## elementary step H<sub>2</sub>O<sub>2</sub>* → OOH* + H* on Rh(111) precovered with 1.9 cyclopentadienyl groups per nm², 1.57 nm² cell
RPBE//rev-vdW-DF2 results
remark: a reactant or product has no intact minimum; the clean surface's value is doubtful; the clean surface's cell may differ in width; further bonds break past the saddle
coverage-induced shift of the transition-state energy from its clean-surface value, both relative to the gas phase: -0.04 eV

## N<sub>2</sub>O* dissociation to N<sub>2</sub>* and O* on Ru(0001) with 1.9 preadsorbed methylcyclopentadienyl groups per nm², 1.59 nm² cell
RPBE//rev-vdW-DF2 results
remark: the clean surface's value is doubtful; the clean surface's cell may differ in width
coverage-induced shift of the transition-state energy from its clean-surface value, both relative to the gas phase: 0.03 eV

## reaction CH3OH* → CH3* + OH* on Ir(111) precovered with 2.5 Me-amd per nm², 1.61 nm² cell, Me-amd: N,N'-dimethylacetamidinate
r²SCAN+rVV10//rev-vdW-DF2 results
remark: the same calculation in rev-vdW-DF2 missed its lab check on clean surfaces' barriers; a lower path, on which other bonds change too, may exist; it binds differently on the clean surface; the clean surface's cell may differ in width
coverage-induced shift of the transition-state energy from its clean-surface value, both relative to the gas phase: -0.05 eV

## reaction SiH3Cl* → SiH3* + Cl* on Si-terminated tetragonal MoSi2(112) precovered with 3.6 (Cp) per nm², 1.65 nm² cell
rev-vdW-DF2 results
remark: this method missed its lab check on clean surfaces' barriers; the barrier may be too high, as the path starts above the reactants' lowest state; the layer rearranges into a higher form than its reference, and a lower one may exist; the search may have missed a lower arrangement of the layer; the clean surface's cell may differ in width
coverage-induced shift of the transition-state energy from its clean-surface value, both relative to the gas phase: 0.94 eV

## Mo((CH<sub>3</sub>)<sub>3</sub>CN)2Cl<sub>2</sub>* → Mo((CH<sub>3</sub>)<sub>3</sub>CN)2Cl* + Cl* on Mo(110) with 14.3 Al nm⁻² preadsorbed, 1.75 nm² cell
RPBE//rev-vdW-DF2 results
remark: the clean surface's value is doubtful; the top lies below the separated reactants or products
coverage-induced shift of the transition-state energy from its clean-surface value, both relative to the gas phase: 1.57 eV

## Ti(C<sub>6</sub>H<sub>6</sub>)<sub>2</sub>(ads) → Ti(C<sub>6</sub>H<sub>6</sub>)(ads) + C<sub>6</sub>H<sub>6</sub>(ads) on Si-terminated TiSi<sub>2</sub>(111) (C54 phase) precovered with 3.9×10¹⁴ N(CH<sub>3</sub>)<sub>2</sub> per cm², 1.82 nm² cell
RPBE//rev-vdW-DF2 results
remark: the barrier may be too high, as the path starts above the reactants' lowest state; the layer rearranges into a higher form than its reference, and a lower one may exist; the search may have missed a lower arrangement of the layer; DFT didn't follow the whole path; it binds differently on the clean surface; the clean surface's value is doubtful
coverage-induced shift of the transition-state energy from its clean-surface value, both relative to the gas phase: 3.07 eV

## the reaction SiHCl3* → SiHCl2* + Cl* on Ni-terminated δ-Ni2Si(100) (axes b < a < c) precovered with 22.9 Ni per nm², 1.05 nm² cell
r²SCAN+rVV10//rev-vdW-DF2 results
remark: the same calculation in rev-vdW-DF2 missed its lab check on clean surfaces' barriers; may include the slab's own magnetism; the saddle is mainly another motion than the bond's breaking; it binds differently on the clean surface
coverage-induced shift of the transition-state energy from its clean-surface value, both relative to the gas phase: 0.72 eV

## SiHCl<sub>3</sub>(ad) → SiHCl<sub>2</sub>(ad) + Cl(ad) on Co/Si-terminated CoSi(100) precovered with 13.7 × 10¹⁴ Si atoms/cm², 1.17 nm² cell
optB88-vdW//rev-vdW-DF2 results
remark: the same calculation in rev-vdW-DF2 missed its lab check on clean surfaces' barriers; the saddle is mainly another motion than the bond's breaking; it binds differently on the clean surface
coverage-induced shift of the transition-state energy from its clean-surface value, both relative to the gas phase: 1.05 eV

## SiH<sub>3</sub>Cl* → SiH<sub>2</sub>Cl* + H* on Ni-precovered Ni/Si-terminated NiSi(111) (7.8 Ni/nm²), 1.16 nm² cell
rev-vdW-DF2 results
remark: this method missed its lab check on clean surfaces' barriers; the saddle is mainly another motion than the bond's breaking; it binds differently on the clean surface; the clean surface's value is doubtful
coverage-induced shift of the transition-state energy from its clean-surface value, both relative to the gas phase: -1.32 eV

## reaction Si<sub>2</sub>H<sub>6</sub>* + Cl* → SiH<sub>3</sub>SiH<sub>2</sub>* + HCl* on Si-terminated Mo<sub>3</sub>Si(110) precovered with 8.9 Cl per nm², 1.35 nm² cell
rev-vdW-DF2 results
remark: this method missed its lab check on clean surfaces' barriers; the barrier may be too high, as the path starts above the reactants' lowest state; the surface itself rearranges; the layer rearranges into a higher form than its reference, and a lower one may exist; the clean surface was searched harder than the layer; it binds differently on the clean surface
coverage-induced shift of the transition-state energy from its clean-surface value, both relative to the gas phase: 3.82 eV

## reaction Co(CO)<sub>3</sub>(NO)* → Co(CO)<sub>3</sub>* + NO* on Al/Co-terminated CoAl(110) precovered with 4.4 H per nm², 0.91 nm² cell
r²SCAN+rVV10//rev-vdW-DF2 results
remark: the same calculation in rev-vdW-DF2 missed its lab check on clean surfaces' barriers; the program warned about an electronic state; the slab's lower magnetic state isn't used; the clean surface's value is doubtful
coverage-induced shift of the transition-state energy from its clean-surface value, both relative to the gas phase: 0.72 eV

## the reaction Ru(dmbd)(CO)3* → Ru(CH3C(CH2)C(CH2)CH2)(CO)3* + H* on Al-terminated RuAl(100) precovered with 6.2 CH3 per nm², 1.61 nm² cell, dmbd: 2,3-dimethylbutadiene
r²SCAN+rVV10//rev-vdW-DF2 results
remark: the same calculation in rev-vdW-DF2 missed its lab check on clean surfaces' barriers; the barrier may be too high, as the path starts above the reactants' lowest state; it binds differently on the clean surface
coverage-induced shift of the transition-state energy from its clean-surface value, both relative to the gas phase: 1.63 eV